Calculated properties

| compound | space group | system | functional | result |
|---|---|---|---|---|
| Sr2Ag | - | (101) film, about 10 Å thick | DFT-PBEsol | work function φ 2.63 eV |
| Hf3Co | Cmcm | - | r2SCAN+rVV10 | formation enthalpy -0.16 eV/atom |
| intermetallic Ti2WCu | P4/mmm | Ti_Cu^×, 32-atom supercell, elemental reference states | r2SCAN+rVV10 | formation energy 0.60 eV |
| intermetallic BaLa3(110) | P4/mmm | d_slab = 10.5 Å | vdW-DF-cx | work function φ 1.37 eV |
| FeRhNi6 | P4/mmm | neutral Rh-on-Fe antisite, 32-atom cell | DFT-r2SCAN | average DOS within approximately ±0.4 eV of the Fermi level 0.989 states/eV per atom; spin polarization around the Fermi energy -66.53 %; net spin magnetic moment per cell 33.23 μ_B; highest spin magnetic moment among all atomic sites 3.223 μ_B |
| MgSc2Pd3 | P-3m1 | - | MACE-MPA-0 (machine-learned potential) | elastic stiffness constant C44 25.73 GPa; isotropic Poisson ratio (VRH) 0.351; isotropic aggregate V_P 4.421 km/s; polycrystalline shear wave velocity 2.117 km/s; Debye temperature from elastic constants 272.8 K |
| AgInS2 | Pmn21 | (100) surface, 8.2 Å film | PBEsol+D3(BJ) | ionization potential (IP) 5.81 eV |
| Si4Ge3Sn | C2 | Sb_Sn, on 1 of 6 sublattice sites | MACE-MPA-0 (machine-learned potential) | substitution energy 0.18 eV |